{"compound": "Mg substituting for Ni at the Σ3 (111)[1-10] symmetric tilt grain boundary in CsCl-type NiAl", "system": "3.52 solute atoms per nm²", "method": "r2SCAN", "remark": "the solute changed the boundary's structure", "shortest Mg-Ni distance [Å]": 2.59, "shortest Mg-Al distance [Å]": 2.62, "expansion normal to the boundary, relative to the clean one [Å]": 0.24}